First-principles data

Calculations on rhombohedral Al4C3 [R-3m] (+3.6% shear strain between [0001] and [11-20]) with GGA-PBEsol yield an E(ε) − E(0) of 4.874 meV atom⁻¹ and a shearing stress (τ) of 3.777 GPa.
With r2SCAN meta-GGA, we obtain for CoFe5 [Cmmm] a density of states within about 0.2 eV of the Fermi energy of 0.508 states/eV per atom, a spin polarisation near the Fermi level of -53.31 % and a maximum spin magnetic moment on a single atom of 2.821 Bohr magnetons.